Computed values

r2SCAN predicts that rhombohedral Sr2CaPd8Pt (space group R-3m) has a shear modulus of elasticity of 40.3 GPa, a Young modulus of 108 GPa, a Poisson's ratio (μ) of 0.34, a ρ_calc of 9.19 g/cm³, a B of 113 GPa and an A^U of 0.19.